First-principles data

Calculations on a Ga vacancy with added 3 H (charge 0; 3.0 Å into the amorphous InGaZnO4 from the interface; nearest its centre are H at 1.3 Å, O at 1.7 Å and Ga at 1.8 Å) in a stack of amorphous SiO2 on amorphous InGaZnO4 with PBEsol on HSE06 geometries (remark: atoms' shifts narrowly missed their lab check; one small model of the interface; includes a wider rearrangement of the stack; an unsure alignment; atoms move off their sites) yield an initial-state In 3d binding-energy shift caused by the defect (one atom 2.7 Å from the defect's centre) of 0.31 eV, an initial-state Ga 2p binding-energy shift caused by the defect (one atom 2.8 Å from the defect's centre) of -0.39 eV, an initial-state In 3d binding-energy shift caused by the defect (one atom 2.9 Å from the defect's centre) of 0.00 eV, an initial-state Ga 2p binding-energy shift caused by the defect (one atom 3.5 Å from the defect's centre) of -0.18 eV, an initial-state O 1s binding-energy shift caused by the defect (one atom 3.6 Å from the defect's centre) of -0.30 eV and an initial-state Zn 2p binding-energy shift caused by the defect (one atom 3.6 Å from the defect's centre) of 0.56 eV.